Simulation summary

Crystal  Case  Method  Remark  Result
surface reaction H2O2(ads) → 2 OH(ads) on Mo(110) with PF3 preadsorbed at a coverage of 3.6 nm⁻²  cell cross-section 1.12 nm^2  RPBE//rev-vdW-DF2  a lower path, on which other bonds change too, may exist; no saddle, as the path falls straight to the products; a reactant or product has no intact minimum  energy of the proposed path's top above the separately adsorbed products 5.40 eV; energy of the proposed path's top relative to the gas-phase reactant -0.34 eV
O3* dissociation to O2* + O* on O/Ru(10-15) with an initial coverage of 8.9 O atoms/nm²  cell cross-section 1.35 nm^2  rev-vdW-DF2  this method missed its lab check on clean surfaces' barriers; the layer rearranges into a higher form than its reference, and a lower one may exist; the search may have missed a lower arrangement of the layer; the barrier may be far too high, as the top wasn't joined to the reactant; no saddle, as the path falls straight to the products  energy of the proposed path's top above the separately adsorbed products 2.72 eV